Computed values

| Crystal | Space group | System | Functional | Defect formation energy [eV] |
|---|---|---|---|---|
| trigonal Pb6S5Se | P-3m1, #164 | neutral S vacancy (site 3 of 3), 36-atom cell, from the pure elements | DFT-PBEsol | 2.04 |
| orthorhombic TiHfSi4 | F222, #22 | neutral O interstitial, 36-atom cell, from the pure elements | MACE-MPA-0 (machine-learned potential) | -1.59 |
| Ga2Se2S | P1 | neutral S-on-Se antisite (site 3 of 4), 30-atom cell, from the pure elements | PET-OMAD-S (machine-learned potential) | -0.21 |
| GeSi4C | P3m1 | neutral F interstitial, 24-atom cell, from the pure elements | DFT (r2SCAN) | -2.97 |